When a stepped Rh(100) surface with a single Al adatom at a close-packed step is calculated with PBEsol (remark: the same calculation in r2SCAN+rVV10 missed its lab check on barriers), the diffusion barrier for hops on the terrace above the step is 1.009 eV, the E_a for hopping along the step foot is 0.665 eV, the hopping barrier for interlayer transport down the step, measured from the upper-edge site is 1.319 eV, the Ehrlich-Schwoebel (ES) barrier, hopping mechanism, as descent saddle minus terrace saddle is 0.412 eV, the step-descent barrier by exchange, from the upper step edge is 1.176 eV and the Ehrlich–Schwöbel barrier via atomic exchange (saddle-point energy at the step minus that on the terrace) is 0.269 eV. When interstitial O near the interface of amorphous SiO2 on amorphous InGaZnO4 (model 2) (1.9 Å into the amorphous SiO2 from interface 2, bonded to 1 O at charge +1, bonded to 1 In + 1 Si at charge -2, Fermi level at the VBM of amorphous InGaZnO4, against O2 molecules) is calculated with r2SCAN (remark: one site in one model; not checked against measurements), the E_form(q = +1) is 0.78 eV and the E_form(q = 0) is 1.19 eV. We ran r²SCAN+rVV10 on the band of the antisymmetric deformation of CH3 bonded to C (4 modes per cell) at the reacting site after the step AlMe2(OiPr) → AlMe(OiPr)* + Me* on adsorbate-free Mo(110) (slab model with a cell area of 1.1 nm²) (remark: such values missed their lab check in r2SCAN+rVV10; the product may have lower forms) and found that its intensity-weighted harmonic frequency ΣI_iω_i/ΣI_i is 1471 cm^-1 and its harmonic wavenumber ν̃ of the deuterated analogue (D instead of H) is 1059 cm^-1. When the aqueous cleavage of the Ti-N bond of Ti(OOH)(OH)2-NHTi(OH)3 (a cluster model of titanium nitride in peroxide) by HF (microsolvated by 3 extra waters, 1 mol/L etchant, metal binds the entering ligand first) is calculated with LC-ωPBE-D3(BJ)/SMD//B3LYP-D4 (remark: this method missed its lab check; the metal has fewer neighbors than in many solids, so may react far more easily than its film; the metal may hold too few waters; ωB97M-V's barriers on metals are below measured ones; forms with a further bridge, which can be much lower, were left out), the Δ‡G at 25 °C (greatest increase from the reactants or any preceding local minimum) is 26.6 kJ/mol and the per-bond log10 TST rate (rate in s⁻¹) for 1 M etchant at T = 25 °C is 8.1. When the reaction SiI2* → SiI* + I* on Mo/Si-terminated tetragonal MoSi2(110) is calculated with harmonic transition-state theory on optB88-vdW//rev-vdW-DF2 (remark: the same calculation in rev-vdW-DF2 missed its lab check on barriers; the saddle has no imaginary mode on a rigid slab), the log10 k_fwd (s⁻¹) at 200 °C is 12.2, the log10 k_fwd (s⁻¹) at 300 °C is 12.2, the log10 k_fwd (s⁻¹) at 400 °C is 12.2, the common logarithm of the rate constant of the back reaction in s⁻¹ per site, at 300 °C and unit coverages is 10.0 and the log10 of the reaction probability per gas-surface collision at 300 °C is 0.0. We ran r²SCAN+rVV10 on the band of the Si-H stretch of SiH bonded to three Si (2 modes per cell) beside the reacting site before the step SiH2Cl2(g) → SiH2Cl* + Cl* (at two bonded surface atoms (bare Si and bare Ge)) on otherwise hydrogen-terminated Si(110) surface (slab model with a cell area of 1.3 nm²) and found that its d_avg of the bonds involved in the stretching mode is 1.496 Å and its bond-projected interatomic force constant in Cartesian coordinates is 15.7 eV/Å². We ran r²SCAN on HSE06 geometries on the Li_Mg-Na_Mg complex in MgO (charge 0, spin 1, about C2v symmetry, nucleus: Mg with 6 O at 2.03 to 2.13 Å, 2.03 Å from the atom with the most spin, mean of 2 alike) (remark: HSE06, which gave the structure, may spread the hole too far) and found that its ²⁵Mg quadrupolar coupling constant C_Q is -3.92 MHz and its integrated spin magnetization in the atom's Voronoi volume is -0.004 electrons. We ran r2SCAN on an O atom (bonded to 3 Ga; 3.09 Å from the defect) at an O vacancy holding one H (charge +1; as H on metal; the missing O was bonded to 3 Ga; nearest metals Ga at 1.8 Å, Ga at 1.9 Å, Ga at 2.9 Å, Ga at 3.5 Å and Zn at 3.5 Å) in amorphous Ga-Zn mixed oxide with a molar Ga-to-Zn ratio of 2:1 (remark: not checked against measurements; a learned potential made the glass; without the cell's charged background, about 0.2 eV higher per unit of positive charge; with the core hole its sign may differ) and found that its O 1s binding energy shift in the initial-state approximation, relative to the O mean in the pristine film is 0.21 eV and its initial-state ΔBE(O 1s) vs. the same atom without the defect is 0.20 eV. When an O atom (bonded to 3 In and 1 Zn; 3.46 Å from the defect) at interstitial H (charge -1; as H on metal; nearest metals In at 1.9 Å, In at 2.0 Å, Zn at 2.7 Å, In at 3.2 Å and In at 3.4 Å) in amorphous In-Zn mixed oxide with a molar In-to-Zn ratio of 5:1 is calculated with r2SCAN (remark: such values missed their lab check; a learned potential made the glass; usually not the lowest form at this charge), the NQCC C_Q for ¹⁷O is 3.01 MHz and the electric field gradient asymmetry parameter is 0.67. We ran G0W0@ωB97X-D3(BJ)//ωB97X-D3(BJ) on gaseous Cu(nacnac)(NH3) (name: ammine(N,N'-dimethyl-2,4-pentanediiminato)copper) (remark: not checked against measurements) and found that its binding energy of occupied level 19, counted from the highest, with levels of like energy grouped is 15.5 eV, its binding energy of occupied level 20, counted from the highest, with levels of like energy grouped is 16.2 eV, its binding energy of occupied level 21, counted from the highest, with levels of like energy grouped is 17.6 eV, its binding energy of occupied level 22, counted from the highest, with levels of like energy grouped is 17.8 eV, its binding energy of occupied level 23, counted from the highest, with levels of like energy grouped is 20.4 eV and its binding energy of occupied level 24, counted from the highest, with levels of like energy grouped is 21.4 eV. We ran TASK on r²SCAN geometries on Zn2SnO4 (P4122) with Ge/(Ge+Sn) = 6.25% (7.7×10²⁰ cm⁻³) (periodically repeated neutral dopants, lattice constants fixed at the undoped r2SCAN values, no SOC) (remark: not checked against measurements) and found that its folding-corrected conduction band slope dE/dk relative to the undoped band's, at the energy one electron per dopant would fill up to is 1, its Bloch spectral weight of the unfolded CB where E_F would lie if each dopant donated one electron is 100 %, its Ge contribution to the conduction band at the energy reached by filling it with one electron per dopant is 1.2 % and its replaced-atom character of the undoped conduction band at the energy corresponding to a filling of one electron per dopant is 1.5 %. When the point defect N_O in HfO4Zr (Pc) (Hf2Zr2-coordinated O site (⟨d⟩ 2.19 Å), then after e⁻ capture a Hf2Zr2-coordinated O site (⟨d⟩ 2.19 Å), net magnetization 0 μB at charge +5, 1 μB at charge +4, charge +4 in a metastable form) is calculated with HISS (remark: it has rearranged away from the named sites; one charge is never the lowest (negative U); an unsure charge correction; a lower structure may be missing; such values missed their lab check), the vertical emission energy for radiative electron capture at charge state +5 is 0.58 eV and the vertical photoionisation energy for electron release from charge state +4 is 3.44 eV. We ran DD-r²SCAN on Bi on Sn's site in rutile SnO2 (P42/mnm) (net spin 0 μB at charge +1 and 1 μB at charge 0) and found that its (+/0) charge transition level above the VBM is 2.94 eV and its (+/0) charge transition level below the CBM is 1.05 eV. We ran HSE06-D3(BJ)//r²SCAN+rVV10 on the reaction Ni* + Cl* + HI(g) → NiI* + HCl(g) at the added Ni atom (originally bonded to 4 Cl) on NiCl2(10-14) with one added NiCl2 unit (1.44 nm² cell) (remark: not checked against measurements) and found that its ΔE_uptake of the ligand is -0.36 eV. When V_O+NH near the interface of amorphous La2O3 on amorphous SiO2 (depth in a-La2O3 = 0.5 Å, relative to interface 1) is calculated with HISS (remark: one site in one model; the glass itself may hold the carrier; the passivant doesn't stay bonded at the defect; includes a wider rearrangement of the stack; involves a charge at which the stack's own anions bond to each other; an unsure charge correction; its depth differs with its charge; the same calculation in HSE06 missed its lab check), the E_t − E_v (+6/+5), a-La2O3 is 0.88 eV. We ran rev-vdW-DF2 on an ordered monolayer of the thiol C6H5F9S (R-SH → RS* + ½ H2, R = 1H,1H,2H,2H-perfluorohexyl) on unmodified TiN (100) surface (2.8 molecules per square nanometre, with 1 in the computational cell) (remark: this kind of calculation missed its lab check) and found that its ML thickness (top atom of uncoated substrate to top atom of film, leaving out H) is 8.4 Å. When SiH2(NHtBu)2 adsorbed on bare bixbyite In2O3(111) (adsorbed as the whole molecule, 0.56 per square nanometre) is calculated with RPBE-D3//r²SCAN+rVV10 (remark: not checked against measurements; at best metastable, as a reacted form is lower in r2SCAN+rVV10), the adsorption energy E_ads (negative = exothermic) is -1.45 eV. When the C_B-Mg_B complex in hexagonal BN (C1-symmetric configuration, charge 0, at the experimental lattice) is calculated with PBEsol, the d_min(C–N) at the defect is 1.307 Å. We ran LDA on Hf0.5Zr0.5O2 (polar orthorhombic Pca2₁) doped with Pr on 12.5% of the cation sublattice and charge-balanced by vacancies on 3.12% of O sites (σ = 0, Hf14Zr14Pr4O62 SQS (one configuration), monodomain, direction 1 = longest axis, direction 3 = +P defined from the fluorite structure) (remark: not checked against measurements) and found that its stiffness tensor element c11 is 338 GPa, its stiffness tensor element c22 is 370 GPa, its stiffness tensor element c33 is 367 GPa, its stiffness tensor element c23 is 138 GPa, its stiffness tensor element c13 is 130 GPa and its stiffness tensor element c12 is 154 GPa. When a wurtzite-phase Al0.67Sc0.33N(0001) layer between two tungsten (110) contacts held at the same potential (8 cation planes thick, ordered alloy with zigzag chains of the rarer cation, bcc W strained to fit the film, abrupt single-domain model, with 1/3 N added for each outermost cation at its top interface, polarized toward the top interface) is calculated with LDA on r²SCAN+rVV10 geometries (remark: not checked against measurements), the out-of-plane electric field E_film (negative if opposed to the polarization P) is 3.3 MV/cm. When tetragonal Al3Ta (I4/mmm) (D0_22, constant P = 4 GPa, tension ∥ [100], other stress components relaxed, stress and strain relative to the hydrostatically compressed cell) is calculated with r2SCAN (remark: past the first instability in r2SCAN), the transverse strain ε_⊥ orthogonal to [010] and the load under an applied tensile strain of 13.8% is -0.1 %, the transverse strain ε_⊥ orthogonal to [010] and the load under an applied tensile strain of 14.6% is 0.1 %, the transverse strain ε_⊥ orthogonal to [010] and the load under an applied tensile strain of 15% is 0.3 %, the transverse strain ε_⊥ orthogonal to [010] and the load under an applied tensile strain of 15.6% is 0.7 %, the transverse strain ε_⊥ orthogonal to [010] and the load under an applied tensile strain of 16.2% is 1.8 % and the transverse strain ε_⊥ orthogonal to [010] and the load under an applied tensile strain of 17.5% is 6.8 %. When a C atom (bonded to H and 3 F) of intact adsorbed CHF3 on F-terminated m-HfO2(-111) (18.3 F nm⁻²) (adsorbate coverage of 0.76 per nm²) is calculated with PBEsol ΔSCF on r²SCAN+rVV10 geometries (remark: not checked against measurements; the surface is metastable, as it has a lower form), the C 1s BE relative to that of C coordinated to H and 3 F in CHF3 vapor is -0.39 eV. When an In atom (neighbours O at 2.13, 2.15, 2.16, 2.17, 2.18 and 2.42 Å; nearest metal Ga at 2.86 Å; 5.12 Å from the defect) at an O vacancy with one H 3.4 Å away (charge 0; as H on metal; the missing O was bonded to 1 Ga and 3 Zn; the metals nearest to the vacant site are Zn at 1.7 Å, Ga at 1.8 Å, Zn at 2.0 Å, In at 3.2 Å and Ga at 3.5 Å) in amorphous InGaZnO_x (In/Ga/Zn molar ratio 3/2/1) is calculated with HSE06 on r²SCAN geometries (remark: a learned potential made the glass; this form is never the stable one in HSE06), the s-orbital spin population in the atom's PAW sphere is 0.002 electrons, the α minus β p-electron population in the atom's PAW sphere is 0.002 electrons and the d-orbital spin population in the atom's PAW sphere is 0.002 electrons. When the C_Si-V_O complex in α-quartz O2Si (P3221) (overall spin moment 1 μB when the defect charge is +1, 0 μB when it is 0, metastable arrangement when it is 0) is calculated with r2SCAN (remark: one charge is never the lowest (negative U); one vibration describes it poorly; from an extrapolated curve; such barriers missed their lab check, and real ones can be far lower), the classical hole capture barrier at charge 0 from the configuration coordinate diagram is 0.07 eV and the non-radiative hole-capture barrier by Marcus theory, starting from charge state 0 is 0.01 eV. When an ordered monolayer of the carboxylic acid C19H38O2 (R-COOH → RCOO* + ½ H2, R = octadecyl) on bare β-Mo2N(001) (3.69 molecules per nm², 2 per cell) is calculated with optB88-vdW on rev-vdW-DF2 geometries (remark: not checked against measurements; r2SCAN+rVV10's magnetism here may be an artefact; noisy by about 0.05 eV), the bare-substrate work function is 4.15 eV. We ran r2SCAN on an O atom (bonded to 3 Ga; 3.96 Å from the defect) at interstitial H (charge -1; as a hydroxyl; nearest metals Ga at 2.3 Å, Ga at 2.5 Å, Ga at 2.6 Å, Ga at 2.7 Å and Ga at 2.7 Å) in amorphous In-Ga mixed oxide with a molar In-to-Ga ratio of 1:5 (remark: such values missed their lab check; a learned potential made the glass; metals trap two of the electrons, and in HSE06 such forms are almost never as stable as charge +1; includes a lasting rearrangement of the glass) and found that its NQCC C_Q for ¹⁷O is 2.86 MHz and its electric field gradient asymmetry parameter is 0.62. We ran PBEsol ΔSCF on HSE06 geometries on a Si atom (bonded to 4 N at 1.69 to 1.81 Å; 1.7 Å from the defect's centre; 3.0 Å into the amorphous Si3N4 from the interface at the N face (000-1) of Al0.25Ga0.75N) at an N vacancy (charge +3; 4.0 Å into the amorphous Si3N4 from the interface at the N face (000-1) of Al0.25Ga0.75N) in a stack of Si3N4 on the polar faces of Al0.25Ga0.75N (remark: atoms' shifts narrowly missed their lab check; one small model of the interface; the frozen core made Si's shifts 12% too large in test molecules) and found that its Si 2p binding energy shift relative to the average inside the defect-free amorphous Si3N4 is 1.04 eV, its Si 2p ΔBE (initial-state part, ref. mean BE inside a-Si3N4 without the defect) is 1.07 eV and its Si 2p binding energy shift arising from final-state effects, relative to the average line inside the amorphous Si3N4 in the absence of the defect is -0.03 eV. When an In atom (with a share of the trapped electrons; neighbours O at 2.16, 2.20, 2.25 and 2.29 Å; nearest metal Ga at 2.70 Å; 5.56 Å from the defect) at an O vacancy holding one H (charge -1; as H on metal; the missing O was bonded to 2 In, 1 Ga and 1 Zn; nearest metals In at 2.0 Å, In at 2.2 Å, Zn at 2.5 Å, Ga at 3.0 Å and Zn at 3.1 Å) in amorphous InGaZnO_x (In/Ga/Zn molar ratio 2/1/3) is calculated with r2SCAN (remark: a learned potential made the glass; metals trap two of the electrons, and in HSE06 such forms are almost never as stable as charge +1), the change in s-orbital occupation in the atomic sphere relative to the same atom in the defect-free structure is 0.08. We ran r²SCAN ΔSCF on HSE06 geometries on an O atom (bonded to 2 Si at 1.60 to 1.63 Å with an angle of 136°; 4.9 Å from the defect's centre; 1.7 Å into the amorphous SiO2 from the SiO2/HfO2 interface nearest the channel's upper face) at an O vacancy (charge 0; 0.1 Å into the amorphous HfO2 from the SiO2/HfO2 interface nearest the channel's upper face) in a stack of HfO2/SiO2 gate stack on Si(001) (remark: atoms' shifts narrowly missed their lab check; one small model of the interface; includes a wider rearrangement of the stack; atoms move off their sites) and found that its XPS binding-energy shift of O 1s from the same atom's defect-free value is -0.04 eV. We ran r2SCAN on manganese at the coincidence-lattice interface of iridium (111) with the oxygen-terminated (0001) face of α-quartz SiO2 (0.83 nm² of interface per solute atom, surface cell ratio 13:4, relative rotation 13.9°, residual SiO2 strain -0.4% / -0.4%) (remark: this method missed its lab check; an idealized interface, with no sites tried inside the SiO2; the partner has distorted; the fracture surfaces are metastable; the bare oxygen-rich face may have a lower form) and found that its Rice-Wang embrittlement energy per solute atom, signed negative for embrittlers and positive for cohesion enhancers, solute ending up on the Ir fracture surface is 1.40 eV and its change in work of separation per unit area (solute on the Ir fracture surface) is 0.27 J m-2. When a PtSe2-supported ZrSSe layer (Se-Zr-S bottom to top) in AbC CbA registry (registry given bottom first, anions in caps, strained to a shared lattice constant a) is calculated with LDA (remark: not checked against measurements; rough, as the gap is nearly or fully closed), the stacking energy with respect to AbC AcB is 71.75 meV per unit cell, the interlayer separation measured between the facing planes of atoms is 3.546 Å and the dipole potential step (upper vacuum relative to lower vacuum) is -184.6 mV. When an O atom (bonded to 4 In at 2.04 to 2.24 Å) in amorphous In-Ga-Zn oxide (In:Ga:Zn = 10:1:1) (defect-free, quenched sample 6) is calculated with r2SCAN (remark: such values missed their lab check; a learned potential made the glass), the NQCC C_Q for ¹⁷O is -1.37 MHz and the electric field gradient asymmetry parameter is 0.46.